DFT (PBEsol) run on Fe₂Pd₄S₃Se (Cm) finished: formation enthalpy = -0.41 eV atom⁻¹
OFR2 run on BaIrRhSn₂ (P4/nmm) (remark: doubtful: it includes the strain energy of another functional's geometry) finished: formation enthalpy = -0.55 eV atom⁻¹
DFT (PBEsol) run on nickel selenide (P4₂/mnm) finished: formation enthalpy = -0.26 eV atom⁻¹ [observed: NiSe (phase not stated): formation enthalpy = -14.1 kcal/mol (298 K)]
DFT-LDA run on post-perovskite calcium iridate (remark: doubtful: it includes the strain energy of another functional's geometry) finished: formation enthalpy = -2.06 eV atom⁻¹
PET-OMat-S (machine-learned potential) run on PtCo2CuRuAl5 (Cm) finished: formation enthalpy = -0.48 eV atom⁻¹
DFT (r2SCAN) run on Al₂CoPd₄Pt₂ (Cm) (remark: doubtful: the run may have ended in a false, metastable or unconverged electronic or spin state) finished: formation enthalpy = -0.58 eV atom⁻¹
DFT (PBEsol) run on Se₅Sn₆ (C2/m) finished: formation enthalpy = -0.32 eV atom⁻¹
DFT-LDA run on B₆MnV (Cm) (remark: doubtful: it includes the strain energy of another functional's geometry) finished: formation enthalpy = -0.43 eV atom⁻¹